Computed values

amorphous oxide of In and Ga in the atomic ratio 2:1, In atom (bonded to 6 O; 3.01 Å from the defect) at interstitial H (charge +1; as a hydroxyl; nearest metals Ga at 2.3 Å, In at 2.4 Å, Ga at 2.6 Å, In at 3.0 Å and In at 3.4 Å) | LAK on r2SCAN geometries (remark: such values missed their lab check, which had only other elements; a learned potential made the glass) | ¹¹⁵In C_Q -204 MHz
reactant complex of the gas-phase protolysis TaH2(CH3O)Cp2 + CH3OH → TaH(CH3O)2Cp2 + H2, singlet state | ωB97X-D3(BJ) | entropy minus the summed entropies of the isolated reactants, all at 1 bar and 298 K -150.7 J/(mol K) | Hirshfeld partial charge summed over the first reactant's atoms 0.10 e
zinc-blende silicon carbide, hydrogen at an interstitial site paired with a silicon vacancy defect, 3C structure, -1 charge state, C3v site symmetry | r2SCAN meta-GGA | length of the defect's H-C bond 1.096 Å | net integrated spin magnetization 2 μ_B
CO-precovered Ru(0001) (7.9 CO per nm²) with adsorbed RuF5, supercell area of 1.02 nm² | rev-vdW-DF2 | shortest Ru-Ru bond length at the adsorbate/surface interface 2.53 Å | shortest F–Ru bond length between adsorbate and surface 2.11 Å | d_max(Ru-F) within the adsorbate 2.05 Å
P atom replacing Mo at the coincident-lattice interface between tetragonal MoSi2(110) and the Si-terminated (111) face of 3C-SiC, interfacial solute density of one atom per 0.71 nm², 4:9 surface cells in coincidence at 0.1°, SiC side strained by -2% and -2.3% | DFT (PBEsol) (remark: the same calculation in r2SCAN missed its lab check; an idealized interface, with no sites tried inside the SiC; includes a transfer of charge that parted faces wouldn't have) | Rice-Wang embrittlement energy per solute atom, signed negative for embrittlers and positive for cohesion enhancers, solute ending up on the SiC fracture surface -3.33 eV
N vacancy with added H near the interface of SiO2 on the polar faces of GaN, 3.9 Å from the SiO2/Ga-face GaN(0001) interface (interface 1), on the GaN side | TASK (remark: one site in one model; the passivant doesn't stay bonded at the defect; the same calculation in HSE06 missed its lab check) | energy of the +2/0 transition level relative to the valence-band edge of GaN 1.69 eV
Si(111), with one Cl on each top Si atom, Ru atom (in O2Ru; bonded to 2 O, and to Cl of the surface) of reacted RuO4 (split into ClO2Ru (with Cl from the slab, on Si) and 2 × O (on Si)), coverage 0.87 per nm² | r2SCAN on r2SCAN+rVV10 geometries (remark: other products may be lower) | ground-state QTAIM charge of Ru 1.38 e
monoclinic gallium oxide, iron incorporated on the gallium sublattice, Ga octahedral site, q=+1, 2 unpaired spins, no phonon scattering by free carriers, 1E20 cm-3 | HSE06 (partly with r2SCAN force constants) + T-matrix and Boltzmann transport (remark: the same calculation in r2SCAN missed its lab check on dopants that give free carriers; leaves out scattering by the defect's spin or reorientation; the change in the bonds probably reaches beyond the atoms calculated) | mean phonon-defect scattering rate τ⁻¹ at 1.5 THz from the mass perturbation V_M alone 0.016 ns⁻¹ | mean phonon-defect scattering rate τ⁻¹ at 2 THz from the mass perturbation V_M alone 0.062 ns⁻¹ | mean phonon-defect scattering rate τ⁻¹ at 3 THz from the mass perturbation V_M alone 0.32 ns⁻¹ | mean phonon-defect scattering rate τ⁻¹ at 4 THz from the mass perturbation V_M alone 2.8 ns⁻¹ | mean phonon-defect scattering rate τ⁻¹ at 6 THz from the mass perturbation V_M alone 5.0 ns⁻¹